Computed values

We ran hybrid DFT (HSE06) on B on Si's site next to S on C's site in 4H-SiC [P63mc] (4H polytype, charge 0, spin 1/2, on the hexagonal site of C and the hexagonal site of Si, about Cs symmetry, nucleus: C with 4 Si at 1.84 to 1.89 Å, 1.84 Å from the atom with the most spin) (remark: the cell is far too small for this state; sensitive to the k-mesh; rough, as it's sensitive to the k-mesh) and found that its isotropic ¹³C hyperfine coupling a is 38.5 MHz and its axial ¹³C hyperfine coupling b (A∥ = a + 2b) is -0.59 MHz.